Computed values

Pt-Au-Pd-Al compound PtAu3Pd3Al [C2/c, No. 15]; DFT (PBEsol); avg. NN distance at the Au site (12 neighbors) 2.791 Å
WAu2Ni2 [C2/m]; r2SCAN meta-GGA; avg. NN distance at the Au site (12 neighbors) 2.753 Å
Ag-Au-In compound Ag4AuIn3 [P2/m, No. 10]; DFT (PBEsol); avg. NN distance at the Au site (12 neighbors) 2.942 Å
Au-Zn compound Au9Zn2 [C2/m, No. 12]; r2SCAN meta-GGA; avg. NN distance at the Au site (12 neighbors) 2.889 Å